Calculated properties

When the (100) surface of Sc3Pd2 (P4/mbm) (3.6 Å film) is calculated with DFT-HSE06, the WF is 3.5 eV.
When Y6Rh2Al5InGe4 (Amm2) is calculated with GAM (remark: doubtful: it includes the strain energy of another functional's geometry), the Y3RhAl3Ge2–Y3RhIn3Ge2 mixing energy (P-62m endmembers as reference) is 7.034 meV/atom.
We ran DFT-HSE06 on a freestanding sheet of WMoSSe3 (P21/m, no. 11) (thickness of 2 layers) and found that its electron affinity (EA) is 3.6 eV.
We ran DFT-r2SCAN on Bi incorporated on the Ca sublattice (site 1 of 3) in calcium metasilicate-walstromite (substitution level 1/6) and found that its lattice parameter along the a axis is 6.693 angstrom, its unit-cell edge length b is 6.724 angstrom, its c is 9.603 angstrom, its ⟨dNN⟩ (dopant site, 6-fold coordination) is 2.593 angstrom and its ΔV_atom/V_atom is 3.966 %.
We ran DFT-r2SCAN on the tantalum diboride (100) surface (I41/amd, no. 141) (slab thickness = 9.5 Å) and found that its WF is 5.1 eV. In experiments on TaB2 (P6/mmm), the work function is 4.09 eV (298 K).
When the intermetallic Pd2NiAu (10-10) surface (R-3m, no. 166) (slab thickness = 4.8 Å) is calculated with DFT-r2SCAN, the surface energy is 1.6 J m⁻².
When intermetallic Sr2CaAg3 (P-3m1, no. 164) is calculated with PET-OMAD-S (machine-learned potential), the Voigt–Reuss–Hill shear modulus is 16.92 GPa, the VRH Young's modulus is 43.48 GPa, the C11 is 57.25 GPa, the C12 is 22.71 GPa, the C13 is 21.29 GPa and the C33 is 57.74 GPa.
We ran DFT-r2SCAN on N substituting for O in SrIn2O4 (Fd-3m) (1 in 16) and found that its lattice parameter along the a axis is 9.490 angstrom, its ⟨dNN⟩ (dopant site, 4-fold coordination) is 2.266 angstrom and its ΔV_atom/V_atom is 0.636 %.
We ran r2SCAN+SOC on intermetallic Mg4La2IrRh (Amm2, no. 38) and found that its electronic density of states near the Fermi level (within about 0.2 eV) is 0.657 states/eV per atom.
When In4GaAs5 (indium gallium arsenide) (R3m, no. 160) is calculated with DFT-PBEsol, the bulk modulus B0 is 57 GPa.
When Bi4S3O3 (Cc) is calculated with BLYP+D3(BJ) (remark: doubtful: it includes the strain energy of another functional's geometry), the formation energy is -0.8 eV atom⁻¹.
We ran DFT-r2SCAN on the intermetallic Mg4CuGa (001) surface (C2/c, no. 15) (slab thickness = 4.8 Å) and found that its surface energy is 0.9 J m⁻².
We ran DFT-r2SCAN on Cd incorporated on the Au sublattice (site 5 of 6) in intermetallic LaAu10Ag2 (P-1, no. 2) (substitution level 1/20) and found that its lattice parameter along the a axis is 5.537 angstrom, its unit-cell edge length b is 7.273 angstrom, its c is 7.313 angstrom, its ⟨dNN⟩ (dopant site, 14-fold coordination) is 3.146 angstrom and its ΔV_atom/V_atom is 0.544 %.
When Te incorporated on the I sublattice in CsRbBrI (P4/mmm, no. 123) (12.5% Te doping) is calculated with DFT-HSE06, the computed maximum bandgap in the neighbourhood of the Fermi energy is 2.719 eV, the total magnetic moment per cell is 1 μB and the largest local magnetic moment (spin contribution) is 0.468 μB.
When the intermetallic SrAuAg (110) surface (Pnma, no. 62) (slab thickness = 7.9 Å) is calculated with HISS, the WF is 3.2 eV.
We ran PET-MAD-S 1.6 (machine-learned potential) on Mg4Cd4S4TeSe3 (I4/mmm, no. 139) (remark: doubtful: the cell and its end members may not have kept one structure) and found that its MgCdSSe–MgCdSTe mixing energy (P4/mmm endmembers as reference) is 7.583 meV/atom.